formula  space group  method  calculated band gap Eg [eV]
Cd2Zn2Te3Se  C2, #5  HSE06  1.8
Li5AlO4  Pbca, #61  HSE06  6.6